* Eu3SiO5 [I4/mcm]: DFT (r2SCAN) bulk modulus K 100 GPa
* CsTaS3 [Pna21]: r²SCAN+rVV10 bulk modulus K 20 GPa
* TaCo2 [Fd-3m], NM calculation: DFT (r2SCAN) bulk modulus K 273 GPa
* EuPdGe [P21/c]: DFT (r2SCAN) bulk modulus K 57 GPa
* Sc3PtAu3Al2 [Amm2], no spin: DFT (r2SCAN) bulk modulus K 121 GPa
* GdNi2B2 [I4/mmm]: DFT (r2SCAN) bulk modulus K 136 GPa
* CaCO3 [P-1]: DFT (r2SCAN) bulk modulus K 64 GPa [measured: CaCO3 (calcite, R-3c): bulk modulus 70.2 GPa (isotropic average, wave velocity)]
* LiEuSb [P-6m2]: DFT (r2SCAN) bulk modulus K 35 GPa